Relaxed structures from a DFT study of ZnEt2 adsorbed on bare RuO2(110)

They can include metastable forms and reference structures, such as a clean host or a free molecule. Learned potentials proposed many of the starting structures, and made any amorphous part.

A slab (C4H10O72Ru36Zn, net moment 5.6 μB), relaxed in rev-vdW-DF2 with the first 36 atoms held:
123
Lattice="11.316 0 0 -4.1882 10.5124 0 0 0 33.1848" pbc="T T F"
O 0 0 5.028
O 8.732 1.752 5.028
O 6.148 3.503 5.028
O 3.564 5.256 5.028
O 0.981 7.008 5.028
O -1.603 8.76 5.028
O 2.38 0.729 6.264
Ru 4.365 0.876 6.264
Ru 10.023 0.876 6.264
O 6.351 1.023 6.264
O -0.203 2.481 6.264
Ru 1.782 2.628 6.264
Ru 7.439 2.628 6.264
O 3.768 2.775 6.264
O 8.528 4.234 6.264
Ru -0.802 4.38 6.264
Ru 4.856 4.38 6.264
O 1.184 4.526 6.264
O 5.944 5.985 6.264
Ru 2.273 6.132 6.264
Ru 7.93 6.132 6.264
O -1.4 6.279 6.264
O 3.361 7.737 6.264
Ru -0.312 7.884 6.264
Ru 5.346 7.884 6.264
O 7.331 8.031 6.264
O 0.777 9.489 6.264
Ru -2.895 9.636 6.264
Ru 2.762 9.636 6.264
O 4.747 9.783 6.264
O 0 0 7.499
O 8.732 1.752 7.499
O 6.148 3.503 7.499
O 3.564 5.256 7.499
O 0.981 7.008 7.499
O -1.603 8.76 7.499
O 4.367 0.875 8.155
O 1.779 2.63 8.158
O -0.807 4.384 8.166
O 7.935 6.128 8.166
O 5.349 7.882 8.158
O 2.761 9.637 8.155
Ru 5.658 0 9.372
O 1.981 0.14 9.425
O 6.752 1.613 9.43
Ru 3.075 1.752 9.366
O -0.605 1.892 9.428
O 4.168 3.365 9.425
Ru 0.482 3.51 9.378
O 8.129 3.643 9.434
O 1.582 5.118 9.429
Ru -2.094 5.256 9.396
O 5.546 5.394 9.428
O -1.001 6.869 9.434
Ru 6.646 7.002 9.378
O 2.96 7.147 9.426
O 7.733 8.62 9.428
Ru 4.053 8.759 9.366
O 0.377 8.899 9.43
O 5.148 10.372 9.425
Ru 0 0 9.454
Ru 8.732 1.751 9.454
Ru 6.148 3.504 9.456
Ru 3.564 5.256 9.454
Ru 0.981 7.008 9.456
Ru -1.604 8.761 9.454
O 4.367 0.876 10.598
O 1.784 2.63 10.586
O -0.798 4.382 10.626
O 7.926 6.129 10.626
O 5.345 7.881 10.586
O 2.761 9.636 10.598
O 0 0 11.385
O 8.733 1.748 11.386
O 6.143 3.506 11.388
O 3.564 5.256 11.387
O 0.985 7.006 11.388
O -1.605 8.764 11.386
Ru 4.369 0.875 12.474
Ru 1.799 2.616 12.46
Ru -0.779 4.36 12.545
Ru 7.907 6.152 12.545
Ru 5.33 7.896 12.46
Ru 2.759 9.637 12.475
O 2.402 0.745 12.629
O 6.337 0.998 12.62
O -0.168 2.483 12.585
O 3.761 2.75 12.632
O 8.535 4.246 12.618
O 1.189 4.488 12.616
O 5.939 6.024 12.616
O -1.407 6.266 12.618
O 3.368 7.761 12.632
O 7.296 8.028 12.585
O 0.791 9.514 12.62
O 4.726 9.767 12.629
Ru 10.029 0.879 12.692
Ru 7.44 2.623 12.683
Ru 4.857 4.388 12.695
Ru 2.272 6.124 12.695
Ru -0.312 7.889 12.683
Ru -2.901 9.633 12.692
O 0 -0.001 13.795
O 8.74 1.761 13.794
O 6.153 3.507 13.787
O 3.564 5.256 13.804
O 0.975 7.005 13.787
O -1.612 8.75 13.794
H 0.057 3.463 14.63
H 7.075 7.056 14.629
Zn 9.22 5.254 14.697
C -0.598 4.069 15.266
C 7.724 6.444 15.265
H 6.245 4.894 15.722
H 0.871 5.627 15.729
H -1.233 3.315 15.768
H 8.364 7.192 15.769
C 6.872 5.626 16.247
C 0.248 4.89 16.252
H 0.917 4.226 16.823
H 6.207 6.293 16.82
H 7.485 5.074 16.976
H -0.37 5.436 16.981

A slab (C4H10O72Ru36Zn, net moment 7.8 μB), relaxed in vdW-DF2 with the first 36 atoms held:
123
Lattice="11.6063 0 0 -4.2956 10.7821 0 0 0 34.0362" pbc="T T F"
O 0 0 5.157
O 8.956 1.797 5.157
O 6.306 3.593 5.157
O 3.655 5.391 5.157
O 1.006 7.188 5.157
O -1.644 8.985 5.157
O 2.441 0.748 6.425
Ru 4.477 0.898 6.425
Ru 10.28 0.898 6.425
O 6.514 1.049 6.425
O -0.208 2.545 6.425
Ru 1.828 2.695 6.425
Ru 7.63 2.695 6.425
O 3.865 2.846 6.425
O 8.747 4.342 6.425
Ru -0.822 4.493 6.425
Ru 4.981 4.493 6.425
O 1.214 4.642 6.425
O 6.097 6.139 6.425
Ru 2.331 6.29 6.425
Ru 8.134 6.29 6.425
O -1.436 6.44 6.425
O 3.447 7.936 6.425
Ru -0.32 8.086 6.425
Ru 5.483 8.086 6.425
O 7.519 8.237 6.425
O 0.797 9.732 6.425
Ru -2.969 9.883 6.425
Ru 2.833 9.883 6.425
O 4.869 10.034 6.425
O 0 0 7.691
O 8.956 1.797 7.691
O 6.306 3.593 7.691
O 3.655 5.391 7.691
O 1.006 7.188 7.691
O -1.644 8.985 7.691
O 4.479 0.897 8.366
O 1.826 2.696 8.368
O -0.825 4.495 8.375
O 8.137 6.287 8.375
O 5.485 8.085 8.368
O 2.832 9.884 8.366
Ru 5.803 0 9.619
Ru 3.154 1.797 9.613
Ru 0.497 3.598 9.623
Ru -2.148 5.391 9.637
Ru 6.815 7.183 9.623
Ru 4.157 8.984 9.613
Ru 0 0 9.698
O 2.034 0.146 9.669
O 6.923 1.651 9.673
Ru 8.956 1.796 9.699
O -0.618 1.944 9.672
O 4.273 3.448 9.67
Ru 6.306 3.594 9.7
O 8.34 3.739 9.676
O 1.621 5.245 9.672
Ru 3.656 5.391 9.699
O 5.69 5.536 9.672
O -1.028 7.042 9.676
Ru 1.005 7.188 9.7
O 3.038 7.334 9.67
O 7.929 8.838 9.672
Ru -1.645 8.985 9.699
O 0.388 9.13 9.673
O 5.277 10.635 9.669
O 4.479 0.898 10.883
O 1.83 2.697 10.874
O -0.82 4.495 10.904
O 8.132 6.286 10.904
O 5.481 8.085 10.874
O 2.832 9.883 10.884
O 0 -0.001 11.676
O 8.956 1.793 11.677
O 6.302 3.594 11.678
O 3.656 5.391 11.678
O 1.009 7.187 11.678
O -1.645 8.988 11.677
Ru 4.48 0.897 12.803
Ru 1.839 2.687 12.79
Ru 5.472 8.094 12.79
Ru 2.831 9.884 12.803
O -0.177 2.552 12.936
Ru -0.808 4.478 12.853
Ru 8.119 6.303 12.853
O 7.488 8.229 12.937
O 2.462 0.768 12.972
Ru 10.286 0.899 13.03
O 6.499 1.024 12.965
Ru 7.63 2.691 13.021
O 3.852 2.82 12.973
O 8.756 4.357 12.965
Ru 4.981 4.498 13.033
O 1.213 4.606 12.961
O 6.098 6.175 12.961
Ru 2.331 6.283 13.033
O -1.445 6.424 12.966
O 3.459 7.961 12.973
Ru -0.319 8.09 13.021
O 0.812 9.758 12.965
Ru -2.975 9.882 13.03
O 4.85 10.013 12.972
O 0 -0.001 14.158
O 8.963 1.803 14.151
O 6.308 3.596 14.151
O 3.656 5.391 14.162
O 1.003 7.185 14.15
O -1.652 8.978 14.151
H -0.05 3.577 15.108
H 7.356 7.197 15.11
Zn -2.146 5.391 15.285
C -0.605 4.175 15.825
C 7.917 6.603 15.826
H 0.941 5.699 16.145
H 6.378 5.072 16.152
H -1.199 3.446 16.389
H 8.509 7.335 16.387
C 0.366 4.976 16.723
C 6.952 5.798 16.728
H 1.074 4.297 17.211
H 6.244 6.474 17.219
H 7.483 5.255 17.514
H -0.159 5.521 17.511

A slab (C4H10O72Ru36Zn, net moment 4.9 μB), relaxed in rev-vdW-DF2 with the first 36 atoms held:
123
Lattice="11.316 0 0 -4.1882 10.5124 0 0 0 33.1848" pbc="T T F"
O 0 0 5.028
O 8.732 1.752 5.028
O 6.148 3.503 5.028
O 3.564 5.256 5.028
O 0.981 7.008 5.028
O -1.603 8.76 5.028
O 2.38 0.729 6.264
Ru 4.365 0.876 6.264
Ru 10.023 0.876 6.264
O 6.351 1.023 6.264
O -0.203 2.481 6.264
Ru 1.782 2.628 6.264
Ru 7.439 2.628 6.264
O 3.768 2.775 6.264
O 8.528 4.234 6.264
Ru -0.802 4.38 6.264
Ru 4.856 4.38 6.264
O 1.184 4.526 6.264
O 5.944 5.985 6.264
Ru 2.273 6.132 6.264
Ru 7.93 6.132 6.264
O -1.4 6.279 6.264
O 3.361 7.737 6.264
Ru -0.312 7.884 6.264
Ru 5.346 7.884 6.264
O 7.331 8.031 6.264
O 0.777 9.489 6.264
Ru -2.895 9.636 6.264
Ru 2.762 9.636 6.264
O 4.747 9.783 6.264
O 0 0 7.499
O 8.732 1.752 7.499
O 6.148 3.503 7.499
O 3.564 5.256 7.499
O 0.981 7.008 7.499
O -1.603 8.76 7.499
O 4.368 0.877 8.157
O 1.779 2.63 8.162
O -0.798 4.385 8.162
O 7.938 6.137 8.161
O 5.351 7.892 8.158
O 2.764 9.642 8.158
Ru 5.659 0.002 9.376
O 1.985 0.142 9.427
O 6.748 1.619 9.43
Ru 3.076 1.753 9.374
Ru 8.729 1.76 9.449
O -0.604 1.894 9.431
O 4.168 3.368 9.433
Ru 0.487 3.506 9.385
O 8.129 3.651 9.422
O 1.588 5.117 9.441
Ru -2.088 5.259 9.383
O 5.549 5.402 9.418
O -0.996 6.872 9.444
Ru 6.643 7.013 9.373
O 2.967 7.152 9.423
O 7.735 8.624 9.437
Ru 4.057 8.768 9.374
O 0.379 8.902 9.432
O 5.152 10.379 9.441
Ru 0.006 0.004 9.457
Ru 6.148 3.511 9.455
Ru 3.57 5.26 9.454
Ru 0.987 7.011 9.453
Ru -1.6 8.764 9.461
O 4.366 0.877 10.604
O 1.776 2.61 10.6
O -0.803 4.382 10.619
O 7.931 6.136 10.603
O 5.349 7.89 10.596
O 2.765 9.642 10.604
O 0.018 0.022 11.404
O 8.706 1.795 11.382
O 6.155 3.536 11.39
O 3.595 5.273 11.387
O 1.026 7.014 11.398
O -1.588 8.783 11.404
Ru 4.389 0.895 12.482
Ru 1.821 2.654 12.488
Ru -0.781 4.411 12.515
Ru 7.948 6.176 12.486
Ru 5.361 7.91 12.474
Ru 2.775 9.658 12.485
O 2.411 0.753 12.648
Ru 9.988 0.902 12.623
O 6.356 1.023 12.635
O -0.18 2.51 12.612
O 3.779 2.772 12.632
O 8.558 4.298 12.644
O 1.204 4.516 12.602
O -1.39 6.301 12.574
Ru -0.259 7.878 12.639
O 7.335 8.066 12.58
O 0.8 9.521 12.629
Ru -2.889 9.668 12.643
O 4.751 9.787 12.594
Ru 7.45 2.671 12.696
Ru 4.877 4.41 12.703
O 5.98 6.044 12.651
Ru 2.308 6.139 12.7
O 3.394 7.785 12.651
O 8.744 1.793 13.796
O 6.168 3.538 13.807
O 3.58 5.267 13.822
O 1.005 6.993 13.79
O 0.005 0.06 13.934
O -1.578 8.751 13.924
H -0.225 4.795 14.487
Zn 0.325 1.615 14.868
H 8.514 6.489 14.889
H 9.674 3.799 15.112
H 7.42 7.892 15.178
C -1.778 8.377 15.283
C -0.67 4.25 15.363
C -2.949 7.422 15.474
H -0.835 7.921 15.634
C 0.339 3.242 15.919
H -1.953 9.297 15.872
H 1.347 3.676 15.977
H -0.856 5.079 16.067
H 8.291 7.118 16.529
H 0.053 2.945 16.94

A slab (C4H10O72Ru36Zn, net moment 6.9 μB), relaxed in vdW-DF2 with the first 36 atoms held:
123
Lattice="11.6063 0 0 -4.2956 10.7821 0 0 0 34.0362" pbc="T T F"
O 0 0 5.157
O 8.956 1.797 5.157
O 6.306 3.593 5.157
O 3.655 5.391 5.157
O 1.006 7.188 5.157
O -1.644 8.985 5.157
O 2.441 0.748 6.425
Ru 4.477 0.898 6.425
Ru 10.28 0.898 6.425
O 6.514 1.049 6.425
O -0.208 2.545 6.425
Ru 1.828 2.695 6.425
Ru 7.63 2.695 6.425
O 3.865 2.846 6.425
O 8.747 4.342 6.425
Ru -0.822 4.493 6.425
Ru 4.981 4.493 6.425
O 1.214 4.642 6.425
O 6.097 6.139 6.425
Ru 2.331 6.29 6.425
Ru 8.134 6.29 6.425
O -1.436 6.44 6.425
O 3.447 7.936 6.425
Ru -0.32 8.086 6.425
Ru 5.483 8.086 6.425
O 7.519 8.237 6.425
O 0.797 9.732 6.425
Ru -2.969 9.883 6.425
Ru 2.833 9.883 6.425
O 4.869 10.034 6.425
O 0 0 7.691
O 8.956 1.797 7.691
O 6.306 3.593 7.691
O 3.655 5.391 7.691
O 1.006 7.188 7.691
O -1.644 8.985 7.691
O 4.478 0.895 8.367
O 1.825 2.693 8.368
O -0.821 4.495 8.37
O 8.138 6.293 8.37
O 5.486 8.091 8.368
O 2.834 9.884 8.368
Ru 3.153 1.795 9.618
Ru 0.499 3.593 9.624
Ru -2.144 5.393 9.625
Ru 6.811 7.19 9.62
Ru 4.161 8.989 9.621
Ru 1.506 10.78 9.621
Ru 0.004 0 9.703
O 2.035 0.145 9.678
O 6.917 1.654 9.67
Ru 8.951 1.802 9.694
O -0.619 1.943 9.679
O 4.271 3.447 9.671
Ru 6.304 3.597 9.697
O 8.337 3.745 9.669
O 1.625 5.242 9.676
Ru 3.659 5.391 9.698
O 5.692 5.54 9.666
O -1.025 7.044 9.686
Ru 1.01 7.187 9.698
O 3.044 7.335 9.671
O 7.93 8.84 9.681
Ru -1.644 8.986 9.712
O 0.389 9.13 9.682
O 5.279 10.639 9.682
O 4.475 0.894 10.886
O 1.823 2.682 10.878
O -0.823 4.493 10.896
O 8.137 6.296 10.886
O 5.488 8.09 10.886
O 2.835 9.885 10.885
O 0.004 0.005 11.701
O 8.924 1.823 11.674
O 6.303 3.609 11.679
O 3.675 5.392 11.679
O 1.04 7.177 11.688
O -1.64 8.993 11.708
Ru 4.487 0.898 12.808
Ru 1.849 2.705 12.799
Ru -0.813 4.502 12.825
Ru 8.143 6.309 12.807
Ru 5.493 8.097 12.807
Ru 2.838 9.888 12.808
O -1.432 6.444 12.938
O 4.866 10.026 12.941
O 2.452 0.76 12.982
Ru 10.235 0.912 12.961
O 6.499 1.029 12.982
O -0.193 2.555 12.96
Ru 7.62 2.722 13.036
O 3.857 2.823 12.982
O 8.766 4.39 12.984
Ru 4.991 4.503 13.044
O 1.219 4.613 12.966
O 6.127 6.182 12.994
Ru 2.36 6.28 13.047
O 3.479 7.969 12.992
Ru -0.268 8.06 12.975
O 7.52 8.252 12.96
O 0.812 9.742 12.957
Ru -2.978 9.904 12.985
O 8.945 1.825 14.14
O 6.306 3.61 14.18
O 3.67 5.388 14.192
O 1.042 7.159 14.151
O 11.58 0.046 14.321
O -1.608 8.988 14.284
H -0.346 4.593 15.115
Zn 0.221 1.486 15.485
H -2.548 6.793 15.643
C -1.699 8.795 15.714
H 7.848 8.094 15.777
H 9.883 3.838 15.965
C -0.7 4.197 16.084
C -2.769 7.764 16.098
H -0.71 8.477 16.058
H -1.928 9.767 16.169
C 0.255 3.105 16.612
H 1.282 3.474 16.665
H -0.711 5.066 16.751
H -2.783 7.629 17.183
H -0.039 2.796 17.617
